{"formula": "hydroxylated anatase TiO₂(001) with 4.7 terminal OH/nm²", "case": "etch step *Ti + *OH + HCl(g) → *Ti-Cl + H2O(g) (HCl turning OH into H2O), 1.28 nm² cell", "xc": "transition-state theory on r²SCAN+rVV10", "remark": "not checked against measurements; the products lie above the transition state", "log10 of the rate of crossing the barrier in s⁻¹ (from the gas at 1 Torr, per free site, 25 °C)": 2.5, "log10 of the rate of crossing the barrier in s⁻¹ (from the gas at 1 Torr, per free site, 250 °C)": 2.1, "log10 of the rate of crossing the barrier in s⁻¹ (from the gas at 1 Torr, per free site, 600 °C)": 2.0, "log10 of the rate constant of crossing the barrier in s⁻¹ (from the adsorbed state, 25 °C)": 4.2, "log10 of the rate constant of crossing the barrier in s⁻¹ (from the adsorbed state, 250 °C)": 7.4, "log10 of the rate constant of crossing the barrier in s⁻¹ (from the adsorbed state, 600 °C)": 9.1}
{"formula": "monoclinic hafnia", "case": "defect pair of a substitutional La impurity at the Hf site and a substitutional S impurity at the O site, charge 0, spin 1/2, on the O site with 3 Hf at a mean 2.08 Å, about C1 symmetry, nucleus: La with 6 O at 2.24 to 2.45 Å and 1 S at 2.94 Å, part of the defect, 2.94 Å from the atom with the most spin", "xc": "r²SCAN on HSE06 geometries", "remark": "this charge is never the stable one", "net spin on the atom (in its Voronoi cell) [electrons]": 0.025}
{"formula": "Si₃H₈(ads) → SiH₃SiH₂SiH₂(ads) + H(ads) on Si-terminated IrSi(011), axes b < a < c, at an F precoverage of 5.1 nm⁻²", "case": "1.57 nm² cell", "xc": "harmonic transition-state theory on rev-vdW-DF2", "remark": "this method missed its lab check on clean surfaces' barriers; an adsorbed state may be short-lived; it may split as it lands", "log10 of the forward rate constant in s⁻¹ (200 °C)": 10.5, "log10 of the forward rate constant in s⁻¹ (300 °C)": 10.9, "log10 of the forward rate constant in s⁻¹ (400 °C)": 11.1}
{"formula": "Ge(100)(2×1) with 0.5 ML OH and 0.5 ML H paired on each dimer, with OH confined to one side of the row", "case": "surface O atom (bonded to Ge, and to Hf of the adsorbate; 0.1 Å above the adsorbate-free surface's top heavy atom) beside reacted Hf(NMe2)4 (turned into C8H26HfN4O (with H2O from the slab, on Ge and O)), coverage 0.78 per nm²", "xc": "r²SCAN ΔSCF on r²SCAN+rVV10 geometries", "remark": "its lab check passed, but had no case like this; other products may be lower", "core-level O 1s binding energy (from the vacuum level of the adsorbate-free surface, calibrated to one measured line) [eV]": 533.95}
{"formula": "ALD surface step MoO₂F₂* + Zn* → MoO₂F* + ZnF* on Mo(110) with 14.3 nm⁻² of preadsorbed Zn", "case": "1.12 nm² cell", "xc": "harmonic transition-state theory on rev-vdW-DF2", "remark": "this method missed its lab check on clean surfaces' barriers; the barrier may be too low, as DFT didn't follow the whole path; only an estimate, as no saddle converged; may be too fast, as any rise to the separated fragments isn't counted", "log10 of the forward rate constant in s⁻¹ (200 °C, per site at unit coverages)": 9.0, "log10 of the forward rate constant in s⁻¹ (300 °C, per site at unit coverages)": 9.6, "log10 of the forward rate constant in s⁻¹ (400 °C, per site at unit coverages)": 10.0}
{"formula": "Pmc21 MgZnO₂ doped with 1.3×10^21 cm^-3 Nb on Zn sites (6.25% substitution)", "case": "ordered alloy, periodic array of neutral dopants, at the undoped r2SCAN lattice, no spin-orbit coupling", "xc": "HSE06 on r²SCAN geometries", "remark": "not checked against measurements; unreliable, as the coarse k-mesh may polarize the carriers falsely", "magnetic moment per dopant [μB]": 2.07, "magnetic moment on Nb [μB]": 1.51, "magnetic moment on Nb's neighbors [μB]": 0.10}
{"formula": "polar orthorhombic (Pca21) HfO₂ with Gd on 6.25% of the cation sites and compensating vacancies on 1.56% of the O sites", "case": "(001) film at 0% biaxial strain, one quasi-random Hf30Gd2O63 cell, uniform polarization reversal with oxygen crossing the cation planes, through Pbcm", "xc": "HSE06 on r²SCAN+rVV10 geometries", "remark": "not checked against measurements", "switching barrier [meV per formula unit]": 188.7}
{"formula": "hydroxylated α-cristobalite SiO₂(101) (single silanols, 4.9 OH/nm²)", "case": "band of the bend of OH bonded to Si (mixed with the Si-O stretch of OH bonded to Si; bend of CH bonded to two C and Hf; one mode per cell) at the reacting site after the step O-H* + HfCp2Me2 → O-Hf(C5H5)2Me* + CH4, 1.6 nm² cell", "xc": "r²SCAN+rVV10", "remark": "such values missed their lab check in r2SCAN+rVV10; the product may have lower forms", "harmonic wavenumber [cm-1]": 918}
{"formula": "polar orthorhombic (Pca21) HfO₂ with Er on 6.25% of the cation sites and compensating vacancies on 1.56% of the O sites", "case": "clamped to the polar phase's (111) plane at +2% biaxial strain, in its own lowest orientation, one quasi-random Hf30Er2O63 cell", "xc": "DFT (r2SCAN)", "remark": "not checked against measurements", "shortest edge of the pseudocubic cell [Å]": 5.089, "middle edge of the pseudocubic cell [Å]": 5.120, "longest edge of the pseudocubic cell [Å]": 5.304}
{"formula": "CCHCO adsorbed on Pt(111)", "xc": "optB88-vdW//rev-vdW-DF2", "remark": "the same calculation in rev-vdW-DF2 missed its lab check", "formation energy (against CH4(g), H2O(g) and H2(g)) [eV]": 3.80}
{"formula": "a regular Si-Si bond with added N near the interface of Si4O5N2 on Si(001)", "case": "1.0 Å into the Si from interface 1", "xc": "hybrid DFT (HSE06)", "remark": "one site in one model; not checked against measurements", "passivation reaction energy (negative if exothermic) exchanging atoms with N2 molecules (Fermi level at mid-gap of Si) [eV]": -0.31, "passivation reaction energy (negative if exothermic) from NH3, releasing 3/2 H2 (Fermi level at mid-gap of Si) [eV]": 0.80}
{"formula": "gaseous AlMe2(NEtMe)", "case": "name: (ethylmethylamido)dimethylaluminium", "xc": "binary-encounter-Bethe (BEB) theory on G0W0 levels//ωB97X-D3(BJ)", "remark": "not checked against measurements", "electron-impact ionization rate coefficient (Maxwellian electrons, kT = 2 eV) [m³/s]": 6.1e-16, "electron-impact ionization rate coefficient (Maxwellian electrons, kT = 3 eV) [m³/s]": 4.7e-15, "electron-impact ionization rate coefficient (Maxwellian electrons, kT = 5 eV) [m³/s]": 3e-14, "electron-impact ionization rate coefficient (Maxwellian electrons, kT = 10 eV) [m³/s]": 1.5e-13}
{"formula": "indium(III) arsenide (InAs)", "case": "substitutional La impurity at the In site, neutral", "xc": "HSE06 (partly with r²SCAN force constants) + T-matrix and Boltzmann transport", "remark": "the same calculation in r2SCAN missed its lab check; from a small supercell, whose images affect the defect strongly", "lattice thermal conductivity at 300 K (1e17 defects/cm³) [W/(m K)]": 27.0, "lattice thermal conductivity at 300 K (1e18 defects/cm³) [W/(m K)]": 25.4, "lattice thermal conductivity at 300 K (1e19 defects/cm³) [W/(m K)]": 19.5, "lattice thermal conductivity at 300 K (1e20 defects/cm³) [W/(m K)]": 11.3, "lattice thermal conductivity at 300 K (1e21 defects/cm³) [W/(m K)]": 5.40}
{"formula": "free-standing Janus WSSe ML (2H) containing Cr at one W site", "xc": "hybrid DFT (HSE06)", "remark": "such values missed their lab check", "transition level above valence band (-1/-2) [eV]": 2.66, "transition level below conduction band (-1/-2) [eV]": -0.42, "transition level relative to the vacuum level (-1/-2) [eV]": -3.16}
{"formula": "amorphous Al₂O₃ with no surface termination", "case": "one impact of a neutral 25 eV H atom, incident along the normal, aimed at a point 0.1 Å from the highest Al atom, on a line that passes 0.10 Å from Al 0.5 Å below the top and 1.69 Å from O at the top, slab at 0 K, depths below the host's highest atom, negative above it", "xc": "r²SCAN molecular dynamics", "remark": "one trajectory, not a mean; a learned potential made the glass", "kinetic energy of the slab (at 0.1 fs) [eV]": 0.00, "kinetic energy of the slab (at 1 fs) [eV]": 0.00, "kinetic energy of the slab (at 1.9 fs) [eV]": 0.00, "kinetic energy of the slab (at 2.9 fs) [eV]": 0.00, "kinetic energy of the slab (at 4.1 fs) [eV]": 0.71, "kinetic energy of the slab (at 4.5 fs) [eV]": 1.58}
{"formula": "initially clean m-ZrO₂(001) after O → 2 Br exchange at 2.8 O/nm² (rearranged structure)", "case": "1.07 nm² cell", "xc": "r²SCAN+rVV10", "remark": "a rebuilt layer, which a real surface needn't reach; from a provisional projection", "mean Br-Zr ICOHP (added Br bonded to 2 Zr) [eV]": -2.82, "mean Br-Zr bond order ICOBI (added Br bonded to 2 Zr)": 0.49}
{"formula": "Ru", "sg": "P63/mmc", "case": "solute Co on the (0001) surface, unreconstructed, with the B step (close-packed, with a triangular microfacet), on the vicinal (01-19) surface with terraces 10.5 Å wide on average, between A and B steps in turn, one Co per 8.1 Å of step, with Co in place of a step-edge Ru atom", "xc": "DFT (PBEsol)", "height above the unrelaxed step edge [Å]": -0.19, "offset from the unrelaxed step edge towards the lower terrace [Å]": -0.14, "shortest Co-Ru distance [Å]": 2.41}
{"formula": "a free-standing (110) film of 6 cation layers cut from rutile (P42/mnm) TiO2", "case": "2×1 cell, bare, doped with 1 Ba for Ti and 1 O vacancy per 38 Å² cell, dopants in the outermost cation layer", "xc": "one-shot HSE06 on r²SCAN+rVV10 orbitals and geometries", "remark": "not checked against measurements; one-shot gaps come out too wide in this compound; the k-mesh can miss a band edge", "electron affinity (face near the dopants) [eV]": 3.24, "electron affinity (far face) [eV]": 4.52, "calculated band gap (counting any surface states) [eV]": 3.82}
{"formula": "adlayer of MoCp on Si-terminated Mo5Si3(110)", "case": "1.01 nm² cell", "xc": "rev-vdW-DF2", "remark": "not checked against measurements; a forced packing, past saturation", "mean formation energy per adsorbate (5.0 per nm², against Mo(s), CH4(g) and H2(g)) [eV]": 5.64}
{"formula": "amorphous indium zinc oxide with an atomic In:Zn ratio of 1:5", "case": "Zn atom (bonded to 4 O; 3.21 Å from the defect) at interstitial H (charge -1; as H on metal; nearest metals Zn at 1.7 Å, Zn at 1.7 Å, Zn at 2.9 Å, Zn at 3.1 Å and Zn at 3.2 Å)", "xc": "DFT (r2SCAN)", "remark": "such values missed their lab check; a learned potential made the glass; usually not the lowest form at this charge", "quadrupole coupling C_Q of ⁶⁷Zn [MHz]": -22.7, "field-gradient asymmetry η": 0.64}
{"formula": "A-lanthana", "case": "defect pair of a substitutional F impurity at the O site and an O vacancy, charge -2, spin 3/2, on the O site with 6 La at a mean 2.73 Å and the O site with 4 La at a mean 2.39 Å, about Cs symmetry, nucleus: O with 4 La at 2.30 to 2.43 Å, 2.43 Å from the atom with the most spin, mean of 2 alike", "xc": "hybrid DFT (HSE06)", "remark": "the ground state is unsure", "principal ¹⁷O hyperfine value (smallest in size) [MHz]": 0.96, "principal ¹⁷O hyperfine value (middle in size) [MHz]": -1.37, "principal ¹⁷O hyperfine value (largest in size) [MHz]": -2.92, "core-polarization part of the isotropic ¹⁷O hyperfine coupling [MHz]": 1.42}
{"formula": "amorphous In-Ga-Zn oxide (In:Ga:Zn = 2:1:3)", "case": "Zn atom (bonded to 4 O; to 5 O without the defect; 3.30 Å from the defect) at an O vacancy (charge 0; the missing O was bonded to 1 In and 2 Zn; nearest metals Zn at 1.2 Å, In at 1.8 Å, Zn at 2.5 Å, Zn at 3.3 Å and Zn at 3.3 Å)", "xc": "LAK on r²SCAN geometries", "remark": "such values missed their lab check; a learned potential made the glass", "quadrupole coupling C_Q of ⁶⁷Zn [MHz]": 15.0}
{"formula": "reaction AsH₂(NiPr₂)(g) → AsH(NiPr₂)(g) + H(g)", "xc": "ωB97M-V//ωB97X-D3(BJ)", "remark": "not checked against measurements", "bond dissociation energy at 0 K [eV]": 2.75}
{"formula": "tantalum metal (Ta)", "sg": "P4₂/mnm", "case": "interstitial He atom, another low site, He next to 4 Ta, 1.88 Å from the nearest ideal Ta site", "xc": "DFT (r2SCAN)", "Bader charge of He [e]": -0.20, "Bader volume of He [Å³]": 4.0}